DFT results

Formula, Symmetry, System, experimental value, Method, Remark, Result
BiAuOTe, P4/nmm, -, -, DFT-r2SCAN, has imaginary modes; without LO-TO splitting, top optical phonon 361 cm-1
Tl₄HgBr₆, P4/mnc, -, -, r2SCAN+rVV10, -, isochoric specific heat at 298 K 0.181 J/(g K)
MgGaRhO4, P4122, at 600 K, -, DFT-r2SCAN, -, lattice thermal conductivity (a) 13 W/(m K); lattice thermal conductivity (b) 13 W/(m K); lattice thermal conductivity (c) 14 W/(m K)
SrMg2CrN4, Pmn21, -, -, r2SCAN + spin-orbit coupling, -, undoped Seebeck coefficient (900 K) 195 μV/K
MgZnSnSe₄, I-4, conduction electrons, -, r2SCAN + spin-orbit coupling, -, Seebeck coefficient at 300 K (doping 1e+18 per cm³) -298 μV/K; Seebeck coefficient at 300 K (doping 1e+19 per cm³) -125 μV/K; Seebeck coefficient at 300 K (doping 1e+20 per cm³) -37 μV/K
C₄H₈Cl₂GeO₂, C2/c, -, -, r2SCAN and r2SCAN+rVV10, -, electronic permittivity 2.92; ionic permittivity 2.72; refractive index 1.71; birefringence 0.045; reflectance below the gap 0.069; electronic polarisability 17.4 Å³ per formula unit
Mg₂MnMoO₆, P1, -, -, r2SCAN+U and HSE06, -, highest polar longitudinal frequency 815 cm-1
CuSnIrS4, Imma, at 600 K, -, DFT-r2SCAN, -, lattice thermal conductivity 3.3 W/(m K); isotopically pure lattice thermal conductivity 3.3 W/(m K); lattice thermal conductivity in 100 nm grains 2.2 W/(m K); lattice thermal diffusivity 1.5 mm²/s; isochoric heat capacity 2.14 MJ/(m³ K); heat capacity weighted anharmonic linewidth percent of frequency 3.4
P₂TeSe₆, R3, -, -, r2SCAN and r2SCAN+rVV10, -, refractive indices for light polarised (across c) 3.448; refractive indices for light polarised (along c) 2.662
MgNiSi₂O₆, C2/c, -, -, r2SCAN+U, -, mean phonon frequency (Mg) 308 cm-1; mean phonon frequency (Ni) 231 cm-1; mean phonon frequency (Si) 586 cm-1; mean phonon frequency (O) 528 cm-1
Na₂MgB₄N₄H₂₀, I4₁/a, -, -, DFT-r2SCAN, has imaginary modes; without LO-TO splitting, top optical phonon 3508 cm-1
Sc₈Te, P-62m, -, -, DFT-r2SCAN, -, thermal pressure at 300 K (a) 1.9 MPa/K; thermal pressure at 300 K (b) 1.9 MPa/K; thermal pressure at 300 K (c) 2.4 MPa/K
TlSb₄F₁₃, I-4, conduction electrons, -, HSE06 + spin-orbit coupling, -, Seebeck coefficient at 300 K (doping 1e+18 per cm³) -542 μV/K; Seebeck coefficient at 300 K (doping 1e+19 per cm³) -346 μV/K; Seebeck coefficient at 300 K (doping 1e+20 per cm³) -165 μV/K; Seebeck coefficient at 300 K (doping 1e+21 per cm³) -73 μV/K
CaFe2O4-type MgAl₂O₄, -, -, "MgAl2O4 (cubic, Fd-3m): linear thermal expansion coefficient = 7.6 10⁻⁶/K (298 K); MgAl2O4 (spinel, Fd-3m): Grüneisen parameter = 1.389 (single crystal, 298 K, thermodynamic, with Hill average bulk modulus)", DFT-r2SCAN, -, mean linear thermal expansion at 300 K 8.8 ppm/K; mean linear thermal expansion from 300 to 1000 K 10.9 ppm/K; fully quasi harmonic thermal expansion at 300 K 9.2 ppm/K; mean Gruneisen parameter at 300 K 1.68; thermal pressure at 300 K 5.5 MPa/K; zero point swelling 1.03 % of volume
TaRuP, Pnma, -, -, HSE06 + spin-orbit coupling, -, "undoped Seebeck coefficient (a, 300 K) -13 μV/K; undoped Seebeck coefficient (a, 600 K) -21 μV/K; undoped Seebeck coefficient (a, 900 K) -24 μV/K; undoped Seebeck coefficient (b, 300 K) 0 μV/K; undoped Seebeck coefficient (b, 600 K) 0 μV/K; undoped Seebeck coefficient (b, 900 K) -2 μV/K"
BaIn₂O₄, P2₁/c, p-type transport, -, DFT-HSE06, -, Seebeck coefficient at 300 K (doping 1e+18 per cm³) 658 μV/K; Seebeck coefficient at 300 K (doping 1e+19 per cm³) 459 μV/K; Seebeck coefficient at 300 K (doping 1e+20 per cm³) 258 μV/K; Seebeck coefficient at 300 K (doping 1e+21 per cm³) 40 μV/K
beta-Sr₂SiO₄, P2₁/c, conduction electrons, -, r2SCAN + spin-orbit coupling, -, highest power factor over relaxation time (300 K) 2.7 ×10¹⁰ W/(m K² s); highest power factor over relaxation time (600 K) 7.5 ×10¹⁰ W/(m K² s); highest power factor over relaxation time (900 K) 13 ×10¹⁰ W/(m K² s)
Na2Ca3Al2F14, I213, -, -, DFT-r2SCAN, -, static permittivity 7.0
Na3BiO(OH)4·2H2O, P-1, holes, -, r2SCAN + spin-orbit coupling, "The holes are so heavy that they may hop rather than move in bands, which the calculation assumes", Seebeck coefficient at 600 K (doping 1e+18 per cm³) 816 μV/K; Seebeck coefficient at 600 K (doping 1e+19 per cm³) 618 μV/K; Seebeck coefficient at 600 K (doping 1e+20 per cm³) 419 μV/K; Seebeck coefficient at 600 K (doping 1e+21 per cm³) 219 μV/K
Ti₇SiN₈, Fm-3m, calculated at 600 K, -, DFT-r2SCAN, -, cubic forces at classical thermal displacements percent of harmonic 19; four phonon percent of heat carrying phonons scattering 7
BaMgAsF, P4/nmm, -, -, DFT-r2SCAN, -, "rms displacement at 298 K (Ba, c) 0.104 Å; rms displacement at 298 K (Ba, perpendicular to c) 0.098 Å; rms displacement at 298 K (Mg, c) 0.109 Å; rms displacement at 298 K (Mg, perpendicular to c) 0.091 Å; rms displacement at 298 K (As, c) 0.099 Å; rms displacement at 298 K (As, perpendicular to c) 0.089 Å"
2H-SiC, -, -, -, DFT-r2SCAN, -, largest Pockels coefficient 0.53 pm/V; largest n3r 9.47 pm/V; largest n3r over the permittivity along the field 0.88 pm/V
Nb₂W₃Mo₂, R-3m, -, -, DFT-r2SCAN, -, superconducting temperature at other mu star (0.10) 0.00 K; superconducting temperature at other mu star (0.16) 0.00 K
Cd₂TeS, P-4m2, -, -, r2SCAN+rVV10, -, rms displacement along one axis at 298 K (Cd) 0.148 Å; rms displacement along one axis at 298 K (Te) 0.130 Å; rms displacement along one axis at 298 K (S) 0.126 Å
MgRh₄Zn₂Ge, P4/mmm, -, -, DFT-r2SCAN, -, resistivity at 300 K (a) 4.2 μΩ cm; resistivity at 300 K (c) 4.7 μΩ cm
BaSeO₃, P2₁/m, conduction electrons, -, HSE06 + spin-orbit coupling, -, Seebeck coefficient at 600 K (doping 1e+18 per cm³) -695 μV/K; Seebeck coefficient at 600 K (doping 1e+19 per cm³) -497 μV/K; Seebeck coefficient at 600 K (doping 1e+20 per cm³) -303 μV/K; Seebeck coefficient at 600 K (doping 1e+21 per cm³) -132 μV/K
Pb₃ZrTi₂O₉, Pmm2, -, -, DFT-r2SCAN, -, electron Frohlich coupling 3.37; electron polaron binding 202 meV; electron polaron mass 4.1 m_e; mean longitudinal polar phonon 58 meV
Cs₂Li₂GeO₄, P-1, calculated at 300 K, -, DFT-r2SCAN, -, frequency below which heat is carried (50%) 34 cm-1; frequency below which heat is carried (90%) 190 cm-1
SrCaLaSbO6, Pc, -, -, DFT-r2SCAN, without LO-TO splitting, top optical phonon 684 cm-1
YScO₃, P6₃cm, -, -, DFT-r2SCAN, signs depend on the cell's orientation, Pockels coefficient (r33) -1.67 pm/V; Pockels coefficient (r13) 0.56 pm/V; Pockels coefficient (r51) 0.44 pm/V
MgTiNi2Sb2, I-42d, at 300 K, -, DFT-r2SCAN, -, cubic forces at classical thermal displacements percent of harmonic 15; four phonon percent of heat carrying phonons scattering 3; tunnelling percent of conductivity 3
3R-NbSe₂, -, -, -, r2SCAN+rVV10, -, magnetisation 0.15 T; spin polarisation at Fermi level -70 %